{"compound": "adsorbed CH₄ on alpha-cristobalite SiO₂(101), 4.9 single SiOH/nm²", "system": "not dissociated, surface concentration 0.61E14 cm-2", "method": "ωB97M-V//r2SCAN+rVV10", "remark": "the same calculation in r2SCAN+rVV10 missed its lab check", "adsorption energy (negative if bound) [eV]": -0.17}
{"compound": "MoBr₃(ads) on Mo(321)", "method": "r2SCAN+rVV10//rev-vdW-DF2", "remark": "the same calculation in rev-vdW-DF2 missed its lab check; some starts fell apart, so it may be short-lived", "adsorption energy (negative if bound) [eV]": -6.06, "formation energy (against Mo(s), HBr(g) and H2(g)) [eV]": -5.62}
{"compound": "atomic F adsorbed on hydroxylated α-Al2O3(1-102), with 4.1 terminal OH and 4.1 bridging OH per nm²", "system": "adsorbate surface density 0.82 × 10¹⁸ m⁻²", "method": "ωB97M-V//r2SCAN+rVV10", "remark": "not checked against measurements; a bond of the surface opens", "adsorption energy (negative if bound) [eV]": -2.91, "adsorption energy (against half a free F2 molecule) [eV]": -2.09}
{"compound": "atomic F adsorbed on bare anatase TiO2(001)", "system": "adsorbate surface density 0.78 × 10¹⁸ m⁻²", "method": "ωB97M-V//r2SCAN+rVV10", "remark": "not checked against measurements; the real surface's reconstruction is left out; a bond of the surface opens", "adsorption energy (negative if bound) [eV]": -2.91, "adsorption energy (against half a free F2 molecule) [eV]": -2.09}
{"compound": "CH₃OH on Ir(111) with 7.8 preadsorbed Cl atoms per nm²", "system": "supercell area of 1.03 nm²", "method": "RPBE//rev-vdW-DF2", "remark": "the same calculation in rev-vdW-DF2 missed its lab check on clean surfaces; the layer rearranges into a higher form than its reference, and a lower one may exist; the search may have missed a lower arrangement of the layer", "adsorption energy (negative if bound) [eV]": 0.39, "change in adsorption energy from the clean surface (positive if weaker) [eV]": 0.43}
{"compound": "PH₃ adsorbed on fluorinated bixbyite In₂O₃(111) with 3.4 bridging F per nm²", "system": "not dissociated, surface concentration 0.56E14 cm-2", "method": "ωB97M-V//r2SCAN+rVV10", "remark": "not checked against measurements", "adsorption energy (negative if bound) [eV]": -0.80}
{"compound": "ZrCl₄ adsorbed on Si(100)-(2×1) with one OH and one H per dimer, all OH on the same side of the row", "system": "not dissociated, surface concentration 0.85E14 cm-2", "method": "CCSD(T)-corrected RPA+rSE//r2SCAN+rVV10", "remark": "not checked against measurements", "adsorption energy (negative if bound) [eV]": -1.35}
{"compound": "NH₃ adsorption on fluorinated monoclinic HfO₂(001), bridging F coverage 7.6 nm⁻²", "system": "not dissociated, surface concentration 0.95E14 cm-2", "method": "ωB97M-V//r2SCAN+rVV10", "remark": "not checked against measurements; one of several forms of this termination; the surface is metastable, as it has a lower form", "adsorption energy (negative if bound) [eV]": -1.59}
{"compound": "HBr on fluorinated wurtzite ZnO(101̄0), surface F density 11.9 × 10¹⁴ cm⁻²", "system": "not dissociated, surface concentration 0.75E14 cm-2", "method": "HSE06-D3//r2SCAN+rVV10", "remark": "not checked against measurements; the surface is metastable, as it has a lower form; at best metastable, as a reacted form is lower in r2SCAN+rVV10", "adsorption energy (negative if bound) [eV]": -0.38}
{"compound": "H₂ on Si-terminated tetragonal MoSi₂(112) with 9.7 preadsorbed H atoms per nm²", "system": "supercell area of 1.24 nm²", "method": "optB88-vdW//rev-vdW-DF2", "remark": "the same calculation in rev-vdW-DF2 missed its lab check on clean surfaces", "adsorption energy (negative if bound) [eV]": -0.10, "change in adsorption energy from the clean surface (positive if weaker) [eV]": -0.02}
{"compound": "atomic H adsorbed on bare diamond(100), with symmetric dimers (2×1)", "system": "adsorbate surface density 0.99 × 10¹⁸ m⁻²", "method": "ωB97M-V//r2SCAN+rVV10", "remark": "the same calculation in r2SCAN+rVV10 missed its lab check", "adsorption energy (negative if bound) [eV]": -3.90, "adsorption energy (against half a free H2 molecule) [eV]": -1.54}
{"compound": "AlMe2Cl adsorbed on AlN(10-10), with one NH2 on each top Al and one H on each top N", "system": "not dissociated, surface concentration 1.08E14 cm-2", "method": "r2SCAN+rVV10", "remark": "not checked against measurements; counts from the monomer, though the vapour can be largely dimers", "adsorption energy (negative if bound) [eV]": -1.83}
{"compound": "CH3I adsorbed on Al/Ni-terminated NiAl(110)", "method": "optB88-vdW//rev-vdW-DF2", "remark": "the same calculation in rev-vdW-DF2 missed its lab check", "adsorption energy (negative if bound) [eV]": -0.50, "formation energy (against CH4(g), HI(g) and H2(g)) [eV]": 0.13}
{"compound": "SiMe3(OMe) adsorbed on β-Si3N4(0001) with 6.0 NH2 and 6.0 NH per nm²", "system": "not dissociated, surface concentration 0.67E14 cm-2", "method": "RPBE-D3//r2SCAN+rVV10", "remark": "not checked against measurements", "adsorption energy (negative if bound) [eV]": -0.51}
{"compound": "MoO₂ adsorbate on the mixed molybdenum/nitrogen termination of beta-Mo₂N(001)", "method": "RPBE//rev-vdW-DF2", "remark": "the same calculation in rev-vdW-DF2 missed its lab check", "adsorption energy (negative if bound) [eV]": -4.95, "formation energy (against Mo(s), H2O(g) and H2(g)) [eV]": -1.37}
{"compound": "PF3 adsorbed on Ru(0001) precovered with 5.7 CO per nm²", "system": "1.59 nm² cell", "method": "r2SCAN+rVV10//rev-vdW-DF2", "remark": "the same calculation in rev-vdW-DF2 missed its lab check on clean surfaces", "adsorption energy (negative if bound) [eV]": -2.09}
{"compound": "CH₃NCH₂ adsorbed on the Hf/N termination of HfN(100)", "method": "r2SCAN+rVV10//rev-vdW-DF2", "remark": "the same calculation in rev-vdW-DF2 missed its lab check; the program warned about an electronic state", "adsorption energy (negative if bound) [eV]": -2.43, "formation energy (against CH4(g), NH3(g) and H2(g)) [eV]": 1.06}
{"compound": "CF₂ on hydroxylated h-La₂O₃(0001) (10.0 OH/nm²)", "system": "not dissociated, surface concentration 0.83E14 cm-2", "method": "RPBE-D3//r2SCAN+rVV10", "remark": "not checked against measurements; one of several forms of this termination; the surface is metastable, as it has a lower form; at best metastable, as a reacted form is lower in r2SCAN+rVV10; a bond of the surface opens", "adsorption energy (negative if bound) [eV]": -1.23}
{"compound": "H₂* on Si-terminated PtSi(011) (setting with b < a < c)", "method": "rev-vdW-DF2", "remark": "this method missed its lab check", "adsorption energy (negative if bound) [eV]": -0.05}
{"compound": "CO2 adsorbed on Al-terminated γ-TiAl(110)", "method": "rev-vdW-DF2", "remark": "this method missed its lab check", "adsorption energy (negative if bound) [eV]": -1.19, "formation energy (against H2O(g), CH4(g) and H2(g)) [eV]": 0.80}
{"compound": "C2H6 adsorbed on fluorinated monoclinic ZrO2(-111), with 18.0 F per nm²", "system": "coverage 0.75 per nm², intact", "method": "HSE06-D3//r2SCAN+rVV10", "remark": "not checked against measurements; the surface is metastable, as it has a lower form", "adsorption energy (negative if bound) [eV]": -0.29}
{"compound": "AlCl₃ adsorbed on an amorphous Si₂N₂O surface terminated with 1.7 NH₂, 3.4 OH and 3.4 NH groups per nm²", "system": "not dissociated, surface concentration 0.85E14 cm-2", "method": "r2SCAN+rVV10", "remark": "not checked against measurements; one small patch, and a learned potential made the glass; counts from the monomer, though the vapour can be largely dimers; the surface is metastable, as it has a lower form; a bond of the surface opens", "adsorption energy (negative if bound) [eV]": -2.35}
{"compound": "AlMeCl2 adsorbed on bare Ge(100), with buckled dimers (p(2×2))", "system": "not dissociated, surface concentration 0.78E14 cm-2", "method": "ωB97M-V//r2SCAN+rVV10", "remark": "the same calculation in r2SCAN+rVV10 missed its lab check; counts from the monomer, though the vapour can be largely dimers", "adsorption energy (negative if bound) [eV]": -1.79}
{"compound": "HCOOH(ads) on Ni(111)", "method": "RPBE//rev-vdW-DF2", "remark": "the same calculation in rev-vdW-DF2 missed its lab check", "adsorption energy (negative if bound) [eV]": -0.05, "formation energy (against H2O(g), CH4(g) and H2(g)) [eV]": 2.08}
{"compound": "AlMe3 adsorbed on Si0.5Ge0.5(100)-(2×1), with one Cl on each dimer atom", "system": "not dissociated, surface concentration 0.82E14 cm-2", "method": "r2SCAN+rVV10", "remark": "not checked against measurements; one random arrangement of the alloy; counts from the monomer, though the vapour can be largely dimers; at best metastable, as a reacted form is lower in r2SCAN+rVV10", "adsorption energy (negative if bound) [eV]": -0.43}
{"compound": "aniline inhibitor adsorbed on uncovered Pt(111)", "system": "not dissociated, surface concentration 0.94E14 cm-2", "method": "vdW-DF2", "remark": "the same calculation in r2SCAN+rVV10 missed its lab check", "adsorption energy (negative if bound) [eV]": -0.64}
{"compound": "RuO₃* on RuAl(100) (Al-terminated) with 16.7 O per nm² pre-adsorbed", "system": "supercell area of 1.07 nm²", "method": "rev-vdW-DF2", "remark": "this method missed its lab check on clean surfaces; the surface itself rearranges; the layer rearranges into a lower form than its reference; an adsorbed state may be short-lived; the layer has a lower arrangement that the search missed", "adsorption energy (negative if bound) [eV]": -2.90, "change in adsorption energy from the clean surface (positive if weaker) [eV]": 3.68}
{"compound": "SiH2I2 adsorbed on Co/Si-terminated CoSi(100)", "method": "RPBE//rev-vdW-DF2", "remark": "the same calculation in rev-vdW-DF2 missed its lab check; an adsorbate has partly split; some starts fell apart, so it may be short-lived", "adsorption energy (negative if bound) [eV]": -1.22, "formation energy (against HI(g), SiH4(g) and H2(g)) [eV]": -2.45}
{"compound": "HfCp(NMe2)3 adsorbed on bare bixbyite Y2O3(111)", "system": "coverage 0.52 per nm², intact", "method": "RPBE-D3//r2SCAN+rVV10", "remark": "not checked against measurements", "adsorption energy (negative if bound) [eV]": -2.33}
{"compound": "TiI₄ on Al-terminated Al₃Ti(110)", "method": "optB88-vdW//rev-vdW-DF2", "remark": "the same calculation in rev-vdW-DF2 missed its lab check", "adsorption energy (negative if bound) [eV]": -2.42, "formation energy (against Ti(s), HI(g) and H2(g)) [eV]": -7.16}